First-principles data

| Formula | Space group | Method | ΔE_coh (DMC − DFT) [eV/atom] |
|---|---|---|---|
| Sr6ZrO8 | Fm-3m | diffusion Monte Carlo on cohesion (with LDA's fixed nodes, against r2SCAN) | -0.07 |
| MgO | - | diffusion Monte Carlo on cohesion (with LDA's fixed nodes, against r2SCAN) | -0.10 |
| Be4Te3Se | I-42m | diffusion Monte Carlo on cohesion (with LDA's fixed nodes, against r2SCAN) | -0.08 |
| RbSc5Te8 | C2/m | diffusion Monte Carlo on cohesion (with LDA's fixed nodes, against r2SCAN) | 0.06 |
| BaSi(PO4)2 | C2/m | diffusion Monte Carlo on cohesion (with LDA's fixed nodes, against r2SCAN) | 0.04 |
| bcc SF6 | Im-3m | diffusion Monte Carlo on cohesion (with LDA's fixed nodes, against r2SCAN+rVV10) | -0.15 |
| NaCl-type SrS | - | diffusion Monte Carlo on cohesion (with LDA's fixed nodes, against r2SCAN) | -0.09 |
| Ba2TeCl2 | Pnma | diffusion Monte Carlo on cohesion (with LDA's fixed nodes, against r2SCAN) | -0.02 |
| orthorhombic NaClO4 | Cmcm | diffusion Monte Carlo on cohesion (with LDA's fixed nodes, against r2SCAN) | -0.15 |
| Sr3Al2N4 | Pnna | diffusion Monte Carlo on cohesion (with LDA's fixed nodes, against r2SCAN) | -0.06 |
| CF-type CaAl2O4 | - | diffusion Monte Carlo on cohesion (with LDA's fixed nodes, against r2SCAN) | 0.00 |
| SiAs4S8 | F-43m | diffusion Monte Carlo on cohesion (with LDA's fixed nodes, against r2SCAN+rVV10) | -0.25 |
| C2H6TeI2 | C2/c | diffusion Monte Carlo on cohesion (with LDA's fixed nodes, against r2SCAN) | 0.02 |
| CaC2 | I4/mmm | diffusion Monte Carlo on cohesion (with LDA's fixed nodes, against r2SCAN) | -0.05 |
| Mg4TeSe2S | P-4m2 | diffusion Monte Carlo on cohesion (with LDA's fixed nodes, against r2SCAN) | 0.00 |
| SrCaAl4O8 | Imm2 | diffusion Monte Carlo on cohesion (with LDA's fixed nodes, against r2SCAN) | 0.01 |